{"formula": "a-HfO₂ with an OH site density of 6.7 sites/nm²", "case": "reaction C5H7O2* + H2O → Hacac + OH* at a full inhibitor layer of acetylacetone (enol) (bound by Hacac + OH* → C5H7O2* + H2O; 3.3 per nm²), 1.19 nm² surface unit cell", "xc": "ωB97M-V//r2SCAN+rVV10", "remark": "r2SCAN+rVV10 missed its lab check on layers' densities and losses; a lower path may exist; one patch of a glass that a learned potential made; the saddle may be that of another motion", "activation barrier (from the adsorbed state) [eV]": 1.99, "transition-state energy (relative to the separated reactants) [eV]": 1.08}